{"formula": "C6H3I2NO3", "sg": "No. 2", "xc": "r²SCAN+D3(BJ)", "calculated band gap Eg [eV]": 1.9}
{"formula": "TiCl2", "sg": "Fmm2", "case": "+1% biaxial strain in the (010) plane", "xc": "HSE06+D3", "calculated band gap Eg [eV]": 1.3}